| Compound | Symmetry | System | Method | Remark | Result |
|---|---|---|---|---|---|
| amorphous phase of InGaZnO₄ (270 K/ps quench) | - | hydroxyl's O at interstitial H (charge -1; with two electrons trapped on metals) | HSE06 ΔSCF on r2SCAN geometries | a learned potential made the glass; without the cell's charged background, about 0.2 eV higher per unit of positive charge; some sites may ionize in a larger cell; some sites aren't minima in HSE06; most sites include a lasting rearrangement of the glass; most sites are probably less stable than at charge +1 | relative O 1s binding energy (O mean in the defect-free film set to zero), mean across the 5 sites with 1 In + 2 Zn coordination 1.21 eV |
| In-Ga-O in the amorphous phase (In:Ga at. ratio 2:1) | - | Ga atom (neighbours O at 1.84, 1.88, 1.88 and 1.91 Å; nearest metal In at 3.17 Å), quenched structure 6, no defects | LAK ΔSCF on r2SCAN geometries | not checked against measurements; a learned potential made the glass | ΔBE(Ga 2p) relative to the Ga mean in the defect-free film 0.01 eV |
| (Y, Mo) co-doped anatase TiO₂ (2 Y_Ti + 1 Mo_Ti in 16 f.u.) | - | relaxed to zero stress, lowest-energy configuration sampled, SG P1, axes as in ideal anatase, a ≤ b | GGA-PBEsol | the same calculation in r2SCAN+rVV10 missed its lab check; the cell is polar, so this may be a frozen ferroelectric's response | wavenumber of the soft transverse optical phonon polarised along a 243 cm⁻¹; frequency of the b-polarised soft phonon 241 cm⁻¹; soft-mode frequency ωs in the c direction 299 cm⁻¹; soft-mode fraction of the ionic dielectric constant along a 0.22; proportion of the ionic dielectric response along b arising from the soft phonon 0.46; soft-mode fraction of the ionic dielectric constant along c 0.14 |
| α-Al2O3 | R-3c | Zn on Al's site next to a vacancy of Al, in its lowest form at each charge | DD-r2SCAN | not checked against measurements | charge-state -2 relaxation volume, Fermi level pinned to the valence band edge 9.9 Å3; relaxation volume (charge state -2, electron reservoir at the CBM) -6.2 Å3 |
| bare TiN (100) substrate | - | N atom (in C12H29N3Ta; bonded to C and Ta, and to Ti of the surface) of the adsorbed product of the step Ta(NtBu)(NEt2)3 → Ta(NtBu)(NEt2)2* + NEt2*, θ = 0.86 nm⁻² | r2SCAN ΔSCF on r2SCAN+rVV10 geometries | not checked against measurements; the product may have lower forms | initial-state part of the N 1s shift (relative to N bonded to C and Ta in gaseous Ta(NtBu)(NEt2)3, after adding the adsorbate-free surface's work function) 0.69 eV |
| tetragonal (P42/nmc) HfO2 with Sn on 6.25% of the cation sites | - | clamped to the polar phase's (001) plane at 0% biaxial strain, in its own lowest orientation, one quasi-random Hf30Sn2O64 cell | r2SCAN+rVV10 | the tetragonal cell is distorted, and is tetragonal only on average | density 10.297 g/cm3; effective IR-active phonon frequency 212 cm⁻¹ |
| clean (111) surface of gold | - | surface Au atom (bonded to 9 Au, and to Si of the adsorbate; 0.2 Å above the adsorbate-free surface's top heavy atom) beside the adsorbed product of the step SiMe3(NMe2) → SiMe3* + NMe2*, θ = 0.86 nm⁻² | r2SCAN+rVV10 | the real surface's full reconstruction is left out; the product may have lower forms | length of the shortest gold–gold bond 2.86 angstrom; longest Au–Au bond length 3.07 angstrom; distance from surface Au to the bonded Si atom of the adsorbate 2.40 angstrom |
| F diffusion along the (112̄4)[11̄00] symmetric tilt grain boundary in hcp Ru | - | - | r²SCAN | this method missed its lab check | Em(F_i) along [11̄00] 1.25 eV; Em(F_i) along [224̄3̄] 1.26 eV |
| adsorbate-free GaP(110) | - | etch step *GaBr2 + Br2(g) → *GaBr2-Br + Br (on 1 P), where Br is shared with Ga (Br2 splitting its Br-Br bond; once the site has reacted with 2 Br2), 1.25 nm² surface cell | r2SCAN+rVV10 | the molecule first splits at other atoms; the saddle covers only a later part of the step; so low a frequency is only rough | lower limit on the imaginary-mode frequency νi at the saddle point 58 cm⁻¹ |
| Mo(110) covered by a half-monolayer O adlayer in threefold hollows, (2×1) periodicity | - | one impact of a neutral 50 eV Ar atom, incident along the normal, on a line that passes 0.97 Å from Mo 0.1 Å below the top and 1.70 Å from Mo at the top, slab at 0 K, depths below the host's highest atom, negative above it | r2SCAN molecular dynamics | one trajectory, not a mean | increase in potential energy at t = 151.9 fs 29.33 eV; increase in potential energy at t = 688.1 fs 8.00 eV |
| RP Ba₅Zr₄O₁₃ | - | fully relaxed, space group C2/c, axes of the ideal Ruddlesden-Popper cell with a ≤ b | GGA-PBEsol | its symmetry isn't settled | unit cell parameter a 4.182 angstrom; length of lattice vector b 4.182 angstrom; lattice constant c 38.335 angstrom; V/Z 335.19 Å3 |
| Si/Rh(211) (stepped surface) | - | 1.4 Si/nm², most stable site | r2SCAN+rVV10 on rescaled rev-vdW-DF2 geometries | the same calculation in rev-vdW-DF2 missed its lab check on pure metals; the slab may have a lower magnetic state | E_ads(Si) referenced to Si(s), negative if exothermic -2.39 eV |
| 2H-MoSe2 (P63/mmc) with Si on 2.08% of the Se sites (6.7×10²⁰ cm⁻³) | - | bulk layered crystal, periodic array of neutral dopants, at the undoped r2SCAN+rVV10 lattice, no spin-orbit coupling | HSE06 on r2SCAN+rVV10 geometries | not checked against measurements | unfolded valence-band dispersion velocity relative to the undoped valence band, at the energy where one hole per dopant would be accommodated 0.82; fraction of spectral weight preserved in the unfolded valence band at the energy that one hole per impurity atom would reach 81 %; Si contribution to the valence band at the one-hole-per-dopant level 0.8 %; valence-band character on the replaced host atom in the undoped crystal at the one-hole-per-dopant Fermi level 0.5 % |
| rutile SnO₂(110) fluorinated to a coverage of 9.3 F atoms/nm² | - | reaction Sn* + 4 F* + Hacnac(g) → Sn vacancy + SnF3(acnac)(g) + HF(g) (acnac = 4-iminopent-2-en-2-olate) at a top Sn atom (originally bonded to 5 O and 1 F), 1.29 nm² surface cell | r2SCAN+rVV10 | this method missed its lab check on which materials etch; sensitive to the slab's thickness | ΔE_rxn per atom removed (overall reaction) 5.25 eV |
| 4H-silicon carbide | - | pair made of beryllium incorporated on the silicon sublattice and oxygen incorporated on the carbon sublattice, 4H polytype, charge 0, on the C site with 4 Si at 1.88 to 1.90 Å and the Si site with 4 C at 1.88 to 1.89 Å, atom: O with 3 Si at 1.86 Å, part of the defect | r²SCAN | - | ground-state Bader charge of O -1.68 e |
| bare wurtzite ZnO(10-10) | - | reaction BCl3 → BCl2* + Cl* (dissociative adsorption), 1.34 nm² supercell | r2SCAN+rVV10 | - | length of the newly formed B–O bond in the product 1.33 angstrom; length of the newly formed Cl–Zn bond in the product 2.30 angstrom |
| Si(OSiH₃)F₂–OSiH₃ + H2O (aqueous Si–O cleavage, SiO₂ cluster model) | - | no explicit water beyond the model, etchant concentration 1 mol·L⁻¹, direct mechanism, no adduct formed | ωB97M-V/SMD//B3LYP-D4 | this method missed its lab check; the change with temperature is unreliable | Gibbs energy of activation at 80 °C taken as the largest increase from the reactants or any preceding minimum 132.4 kJ/mol; per-bond log10 TST rate (rate in s⁻¹) in water alone at T = 80 °C -6.7; Gibbs energy of activation at 160 °C taken as the largest increase from the reactants or any preceding minimum 141.4 kJ/mol; per-bond log10 TST rate (rate in s⁻¹) in water alone at T = 160 °C -4.1 |
| clean (111) surface of palladium | - | Cl atom (in Cl4W; bonded to W, and to Pd of the surface; one of 3 alike) of the adsorbed product of the step WCl5 → WCl4* + Cl*, θ = 0.95 nm⁻² | RPBE ΔSCF on r2SCAN+rVV10 geometries | its lab check passed, but had no case like this; the product may have lower forms | EB(Cl 2p3/2) (EF = 0, calibrated to one experimental line) 198.24 eV |
| Rh-for-W substitution in amorphous W₂N | - | averaged over sites | r²SCAN | not checked against measurements; a learned potential made the glass; only 2 sites gave a value; sites were chosen for an easy hop of the host's atom | Ea(vacancy hop) − Ea(W self-hop), from barrier difference minus vacancy binding -0.39 eV |
| palladium interstitial in amorphous Ni₅₀Ta₅₀ | - | seeded in the largest open-volume sites and relaxed, site-averaged | PBEsol on r2SCAN geometries | not checked against measurements; a learned potential made the glass | solution energy relative to bulk Pd 0.15 eV; saddle-point energy of the lowest-barrier hop relative to bulk Pd 1.94 eV |
| rutile (titania) | - | mercury incorporated on the titanium sublattice, spin magnetic moments of 1 and 0 μB in charge states -1 and -2, respectively | HSE | one charge is never the lowest (negative U); depends on the cell's size; such barriers missed their lab check, and real ones can be far lower | classical electron capture barrier at charge -1 from the configuration coordinate diagram 0.88 eV; activation barrier for capture of an electron at charge -1, Marcus model 0.90 eV |
| In-Ga-O in the amorphous phase (In:Ga at. ratio 1:1) | - | O atom (bonded to 2 In and 1 Ga; 3.30 Å from the defect) at an O vacancy with one H 2.1 Å away (charge -1; as H on metal; the missing O was bonded to 3 Ga; the metals nearest to the vacant site are Ga at 1.7 Å, In at 1.7 Å, Ga at 2.7 Å, Ga at 3.3 Å and Ga at 3.4 Å) | r²SCAN | such values missed their lab check; a learned potential made the glass; metals trap two of the electrons, and in HSE06 such forms are almost never as stable as charge +1; includes a lasting rearrangement of the glass | ¹⁷O NMR quadrupolar coupling parameter C_Q 4.52 MHz; ηQ 0.75 |
| (101̄4) MgCl₂ surface | - | ligand transfer Cl* + BBr3 → Br* + BClBr2, which hands Br to a top Mg atom (originally bonded to 5 Cl), 1.56 nm² surface cell | rev-vdW-DF2//r2SCAN+rVV10 | not checked against measurements | adsorption energy before reaction (negative if bound) -0.55 eV; overall reaction energy, separated reactants to separated products -0.10 eV; reaction energy from the separated reactants to the adsorbed products, before desorption -0.42 eV; desorption energy (E_des) of the gas-phase product 0.32 eV |
| hexagonal lanthanum(III) oxide | P3̄m1, #164 | pair made of aluminum incorporated on the lanthanum sublattice and strontium incorporated on the lanthanum sublattice, charge 0, spin 1/2, about C1 symmetry, nucleus: La with 7 O at 2.35 to 2.76 Å, 2.75 Å from the atom with the most spin | DD-PBE0 on HSE06 geometries | a lower, rearranged state exists | site spin magnetisation (Voronoi-cell integration) -0.006 electrons |